Computed values

With PBEsol, we obtain for a rhombohedral HgSnN₂(112̄0) slab (R3m) (d_slab = 7.1 Å) an ionization potential of 5.26 eV.
With LDA, we obtain for an orthorhombic W₂MoSi₆(001) slab (C222) (d_slab = 6.6 Å) (remark: doubtful: it includes the strain energy of another functional's geometry) a surface energy σ of 2.40 J/m2.
Calculations on a sheet of GeTiO3 (R-3) (2 layers) with rSCAN yield a computed electronic band gap of 1.61 eV.
With EAM (force field), we obtain for a hexagonal TaCu(112̄0) slab (P6̄m2) (d_slab = 5.6 Å) a surface energy σ of 2.11 J/m2.
Calculations on the (110) face of argutite (GeO₂) (d_slab = 6.3 Å) with LDA yield a conduction band minimum below the vacuum level of 6.70 eV.
Calculations on Zn substituting for Al in CuAlSi2N4 (I-4) (1 in 4) with MACE-MPA-0 (machine-learned potential) yield a substitutional energy of 2.03 eV.
Calculations on monoclinic Bi₄Se₃S₃ (P2/m) with GW (G0W0 from PBE) yield a computed electronic band gap of 0.59 eV.
With PBE, we obtain for SrCaMg2O8 (P-1) (remark: doubtful: it includes the strain energy of another functional's geometry) a formation enthalpy of -1.74 eV atom⁻¹.